{"compound": "pristine molybdenum (110) substrate", "system": "surface Mo atom (bonded to 10 Mo, and to Se of the adsorbate; 0.1 Å above the adsorbate-free surface's top heavy atom; one of 2 alike) beside intact adsorbed H2Se, coverage 0.89 per nm²", "method": "r²SCAN on r²SCAN+rVV10 geometries", "remark": "at best metastable, as a reacted form is lower", "net Bader charge of the molybdenum atom in the ground state [e]": 0.06, "QTAIM charge of Mo in the presence of the core hole, including the hole's charge [e]": -0.38}
{"compound": "fluorinated wurtzite ZnO(10-10), with 11.9 F per nm²", "system": "Mo atom (bonded to 2 O and 2 Cl, and to O and F of the surface) of intact adsorbed MoO2Cl2, coverage 0.75 per nm²", "method": "r²SCAN on r²SCAN+rVV10 geometries", "remark": "the surface is metastable, as it has a lower form; partly dissociated, with a bond stretched by over 18%; at best metastable, as a reacted form is lower; a bond of the surface opens", "net Bader charge of the molybdenum atom in the ground state [e]": 2.66}
{"compound": "hydroxylated β-Ga2O3(010) surface with 5.8 terminal and 5.8 bridging OH groups per nm²", "system": "Mo atom (bonded to 6 F, and to O of the surface) of intact adsorbed MoF6, coverage 0.73 per nm²", "method": "r²SCAN on r²SCAN+rVV10 geometries", "remark": "at best metastable, as a reacted form is lower; a bond of the surface opens", "net Bader charge of the molybdenum atom in the ground state [e]": 3.08}
{"compound": "added Mo atom in a-Na2Si2O5", "system": "charge +2, mean over cells", "method": "DFT-r2SCAN", "remark": "a learned potential made the glass", "Bader charge on the molybdenum (Mo) atom before migration [e]": 1.40, "N↑ − N↓ in the initial state of migration [Bohr magnetons]": 4, "minimum Mo–neighbour separation at the beginning of the migration path [angstrom]": 2.09, "strain energy of the glass in the initial state of migration [eV]": 3.79}
{"compound": "an extra Mo atom in amorphous TiSi2O6", "system": "charge +2, mean over cells", "method": "DFT-r2SCAN", "remark": "a learned potential made the glass", "Bader charge on the molybdenum (Mo) atom before migration [e]": 1.88, "N↑ − N↓ in the initial state of migration [Bohr magnetons]": 2, "minimum Mo–neighbour separation at the beginning of the migration path [angstrom]": 2.00, "strain energy of the glass in the initial state of migration [eV]": 4.44}
{"compound": "titanium silicon carbide", "space_group": "P63/mmc", "system": "Mo_i center", "method": "DFT-r2SCAN", "partial charge on molybdenum from Bader analysis [e]": -0.62, "Mo magnetic moment [Bohr magnetons]": 0, "relaxation volume [Å^3]": 14.7, "shortest Mo-Si interatomic distance [angstrom]": 2.36, "shortest Mo-Ti interatomic distance [angstrom]": 2.54}
{"compound": "one additional Mo atom in an sp²-bonded amorphous BN network", "system": "charge +2, mean over cells' lowest sites", "method": "DFT-r2SCAN", "remark": "the glass is a bond-switching model", "Bader partial charge of molybdenum [e]": 1.45, "spin moment of the whole cell (N↑ − N↓) [Bohr magnetons]": 2.7}
{"compound": "fluorinated (111) surface of cubic bixbyite In2O3 with 3.4 bridging F atoms per nm²", "system": "Mo atom (in F5Mo; bonded to 5 F, and to O of the surface) of reacted MoF6 (split into F5MoO (with O from the slab, on In) and F (on In)), coverage 0.56 per nm²", "method": "r²SCAN on r²SCAN+rVV10 geometries", "remark": "other products may be lower; less sure, as electrons probably drifted into a level that the hole pulls down", "QTAIM charge of Mo in the presence of the core hole, including the hole's charge [e]": 2.70, "adsorbate Bader electron gain in the core-hole state (overstates charge transfer)": 0.97}
{"compound": "an extra Mo atom in amorphous GeSe", "system": "charge +4, mean over cells' lowest sites", "method": "DFT-r2SCAN", "remark": "a learned potential made the glass; charge or spin leaves the guest in some cells", "Bader partial charge of molybdenum [e]": 1.01, "spin moment of the whole cell (N↑ − N↓) [Bohr magnetons]": 1}
{"compound": "bare diamond(100), with symmetric dimers (2×1)", "system": "Mo atom (bonded to 2 O and 2 Cl, and to 2 C of the surface) of intact adsorbed MoO2Cl2, coverage 0.99 per nm²", "method": "r²SCAN on r²SCAN+rVV10 geometries", "remark": "partly dissociated, with a bond stretched by over 18%; less sure, as electrons probably drifted into a level that the hole pulls down", "QTAIM charge of Mo in the presence of the core hole, including the hole's charge [e]": 1.78, "adsorbate Bader electron gain in the core-hole state (overstates charge transfer)": 0.85}
{"compound": "bare, unpassivated (100) MgO", "system": "Mo atom (bonded to 6 C) of intact adsorbed Mo(CO)6, coverage 0.71 per nm²", "method": "r²SCAN on r²SCAN+rVV10 geometries", "remark": "a bond of the surface opens", "net Bader charge of the molybdenum atom in the ground state [e]": 1.36, "QTAIM charge of Mo in the presence of the core hole, including the hole's charge [e]": 1.07, "adsorbate Bader electron gain in the core-hole state (overstates charge transfer)": 0.15}
{"compound": "SiO2(101) (α-cristobalite, single SiOH: 4.9 nm⁻²)", "system": "Mo atom (in C8H19MoN2S; bonded to 2 N and S, and to O of the surface) of the adsorbed product of the step O-Mo(NtBu)2(NMe2)* + H2S → O-Mo(NtBu)2(SH)* + HNMe2 (earlier: Mo(NtBu)2(NMe2)2 binds at O-H and loses NMe2 as HNMe2), coverage 0.61 per nm²", "method": "r²SCAN on r²SCAN+rVV10 geometries", "remark": "the product may have lower forms", "net Bader charge of the molybdenum atom in the ground state [e]": 2.18, "QTAIM charge of Mo in the presence of the core hole, including the hole's charge [e]": 1.84, "adsorbate Bader electron gain in the core-hole state (overstates charge transfer)": 0.22}